Compound & System & Theory & Remark & Result \\
\hline
anatase TiO2 with 1 In for Ti and 1 interstitial Li in 16 formula units & lowest arrangement found, stress-free, space group Pm & r²SCAN+rVV10 & not checked against measurements; functionals give different space groups & effective coordination number of Ti 5.9; maximum displacement d$_{max}$ of Ti from its ideal site 0.08 Å; maximum displacement d$_{max}$ of O from its ideal site 0.27 Å; mean bond distance around Li 1.932 Å; minimum first-shell bond length R$_{min}$ of Li 1.901 Å; effective coordination number of Li 4.5 \\
antipolar orthorhombic (Pbca) ZrO2 with Ti on 12.5% of the cation sites & clamped to the polar phase's (111) plane at -2% biaxial strain, in its own lowest orientation, one quasi-random Zr28Ti4O64 cell & r²SCAN+rVV10 & - & effective coordination number of Ti 6.4; mean bond length around Ti 2.028 Å; effective coordination number of Zr 6.8; mean bond length around Zr 2.132 Å; effective coordination number of O 3.4; mean bond length around O 2.114 Å \\
antipolar Pbca-Hf$_{0.5}$Zr$_{0.5}$O$_2$ with 12.5% of the host cations replaced by titanium & clamped to the polar phase's (001) plane at -2% biaxial strain, in its own lowest orientation, one quasi-random Hf14Zr14Ti4O64 cell & r²SCAN+rVV10 & - & effective coordination number of Ti 6.3; mean bond length around Ti 2.040 Å; effective coordination number of Hf 6.8; mean bond length around Hf 2.132 Å; effective coordination number of Zr 6.8; mean bond length around Zr 2.144 Å \\